{"compound": "4H-SiC", "space_group": "P6₃mc, No. 186", "system": "Cuᵢ defect, 4H polytype, charge +1, no free-carrier scattering, 1e20 defects/cm³", "method": "PBEsol (partly with r2SCAN force constants) + T-matrix and Boltzmann transport", "remark": "the same calculation in r2SCAN missed its lab check on dopants that give free carriers; the defect's scattering is probably a little low; from a small supercell, whose images affect the defect strongly", "κ_L (⊥ c, 300 K) [W/(m·K)]": 180, "phonon thermal conductivity parallel to the c-axis at T = 300 K [W/(m·K)]": 158}